Computed values

Q: What does MGGAC give for trigonal NaLiNb$_{2}$O$_{4}$ (P$\bar{3}$m1, #164) ((1+1) SL)?
A: The hole mass (harmonic mean over directions) is 0.697 m_e.

Q: What does HISS give for monoclinic Mg$_{4}$NiRh (P2/m, #10)?
A: The calculated band gap is 0.00 eV.